DFT results

## Pd₂AgAuZn (space group Cmcm, orthorhombic)
SG4 results
energy of formation: -0.31 eV/atom

## Pt₂Ga₂Al (space group P3̄m1, trigonal)
r2SCAN results
energy of formation: -0.80 eV/atom

## LiBaSr₃B₃N₆ (space group R3̄m, rhombohedral)
PBEsol results
energy of formation: -1.15 eV/atom

## Na5LiO6 (space group R32)
RPA@r2SCAN results
remark: doubtful: it includes the strain energy of another functional's geometry
energy of formation: -1.26 eV/atom